Simulation summary

With GGA-PBEsol, we obtain for a (100) film of Mg2Ir3Zn6 (about 9 Å thick (on the ordered crystal's own axes), with In for the outermost Mg) a calculated bandgap energy of 0.00 eV.

Calculations on the (100) surface of RbKSb2S4 (C2) (7.6 Å film) with HSE yield a calculated bandgap energy of 2.65 eV.

With PBEsol+DMFT, we obtain for SrMnGe (P4/nmm) a calculated bandgap energy of 0.00 eV.

Calculations on the (0 1 0) RuRh2Co2Al5 surface (Cm) (t_film = 6.2 Å) with HSE yield a calculated bandgap energy of 0.00 eV.

Calculations on the (11-20) ordered Sc0.5In0.5N surface (P3m1) (t_film = 8.9 Å) with HSE yield a calculated bandgap energy of 1.97 eV.

With HSEsol, we obtain for the (001) surface of AgBS2 (C2/c) (4.6 Å film) a calculated bandgap energy of 3.30 eV.

Calculations on a film with its surfaces parallel to the (100) planes of Sc2Ni6Si (thickness t ≈ 8 Å (ordered-cell indices), Co substitution at the outermost Ni sites) with HSEsol yield a calculated bandgap energy of 0.00 eV.

Calculations on a film with its surfaces parallel to the (001) planes of Mg6Pt5Ag (~14 Å slab cut parallel to the {101} planes of the tetragonal parent structure) with HISS yield a calculated bandgap energy of 0.00 eV.

With HSEsol, we obtain for the (001) surface of KHSe3 (P-1) (6.3 Å film) a calculated bandgap energy of 2.28 eV.

With HSE, we obtain for the (10-10) Ca2CdO3 surface (P-3m1) (t_film = 11.7 Å) a calculated bandgap energy of 1.78 eV.

With HISS+SOC, we obtain for the (0 1 0) Mo2C surface (Pnnm) (t_film = 7.8 Å) a calculated bandgap energy of 0.00 eV. Experimentally, bulk Mo2C (phase not stated) has a band gap of 0 eV (a metal, no gap).

Calculations on a (001) film of ZrAg4 (about 14 Å thick ({110} on the underlying cubic axes), with Au for the outermost Ag) with r²SCAN yield a calculated bandgap energy of 0.00 eV.

With HSE, we obtain for CaPb3Mo2O10 (Pmm2) a calculated bandgap energy of 3.07 eV.

Calculations on the (1 0 0) TiFe2Al5 surface (I4/mmm) (t_film = 3.9 Å) with GGA-PBEsol yield a calculated bandgap energy of 0.00 eV.

With HSE, we obtain for the (1 0 1) CaPb surface (P4/mmm) (t_film = 11.2 Å) a calculated bandgap energy of 0.00 eV.

With BLYP, we obtain for CsKCdPbO4 (P2/m) a calculated bandgap energy of 0.75 eV.

Calculations on the (110) surface of YTi2Ru3 (P4/mmm) (8.8 Å film) with r²SCAN yield a calculated bandgap energy of 0.00 eV.

Calculations on the (010) surface of MgHgS2 (Cm) (4.1 Å film) with PBEsol+D3 yield a calculated bandgap energy of 2.29 eV.

With HSE, we obtain for MgGa2HfO6 (R3) a calculated bandgap energy of 5.45 eV.

With mBEEF, we obtain for the (10-10) HfV2B6 surface (P6/mmm) (t_film = 9.1 Å) a calculated bandgap energy of 0.00 eV.

With r2SCAN+D3(BJ), we obtain for the (1 0 0) tetragonal perovskite CsSrCl3 surface (t_film = 11.6 Å) a calculated bandgap energy of 5.38 eV.

Calculations on Ag5Cu4 (P31m) with HSE yield a calculated bandgap energy of 0.00 eV.

Calculations on a freestanding sheet of 1T-CoSe2 (3-layer-thick film) with HSE yield a calculated bandgap energy of 0.00 eV. When bulk CoSe2 (phase not stated) is measured, the band gap is 0 eV (a metal, no gap).

Calculations on the (0 0 1) LaNiGe2 surface (Pnma) (t_film = 15.7 Å) with HSE yield a calculated bandgap energy of 0.00 eV.

With HSE, we obtain for the (1 0 0) Ba2SbSnP surface (P21/m) (t_film = 22.1 Å) a calculated bandgap energy of 0.53 eV.

Calculations on Bi4Se3O4 (Amm2) with GGA-PBEsol yield a calculated bandgap energy of 0.53 eV.

Calculations on CuGa3P2S2 (P-4m2) with HSE yield a calculated bandgap energy of 1.90 eV.

With optPBE-vdW, we obtain for Hf4AlGeB2 (Amm2) a calculated bandgap energy of 0.00 eV.

With PBEsol+DMFT, we obtain for L12 Co3Pd a calculated bandgap energy of 0.00 eV.

With HSE, we obtain for a film with its surfaces parallel to the (010) planes of Sr2ScSbO6 (~11 Å thick, outermost O replaced by Se) a calculated bandgap energy of 1.54 eV.

Calculations on Al2O3 (P21/c) with DFT-LDA yield a calculated bandgap energy of 4.36 eV. Experiment gives Al2O3 (α, R-3c) a band gap of 8.8 eV (300 K).

With r2SCAN+rVV10, we obtain for the (10-10) Mg3PdGa2Al3 surface (P-62m) (t_film = 17.8 Å) a calculated bandgap energy of 0.00 eV.